Calculated properties

formula  case  theory  remark  result
isolated neutral Ca–Ge diatomic system  Φ = V/V_C, with V_C the bare-nucleus Coulomb repulsion, lowest electronic state found  scalar-relativistic r2SCAN  not checked against measurements  screening function Φ(R = 1.1 Å) 0.00823; screening function Φ(R = 1.2 Å) 0.00588; screening function Φ(R = 1.3 Å) 0.00419; screening function Φ(R = 1.4 Å) 0.00298; screening function Φ(R = 1.5 Å) 0.00212; screening function Φ(R = 1.6 Å) 0.00150
isolated neutral N–Ir diatomic system  Φ = V/V_C, with V_C the bare-nucleus Coulomb repulsion, lowest electronic state found  scalar-relativistic r2SCAN  not checked against measurements; lacks spin-orbit coupling, which matters here  screening function Φ(R = 1.4 Å) -0.000675; screening function Φ(R = 1.5 Å) -0.00102